{"compound": "Mg3ZnS3Te", "space_group": "R3m", "method": "PBEsol", "elastic tensor component C33 [GPa]": 88.18, "elastic tensor component C44 [GPa]": 15.72, "Voigt-Reuss-Hill Poisson ratio ν_VRH": 0.350, "longitudinal sound speed in the polycrystalline material [km/s]": 5.019, "isotropic aggregate V_S [km/s]": 2.413, "Debye temperature derived from elastic moduli [K]": 280.1}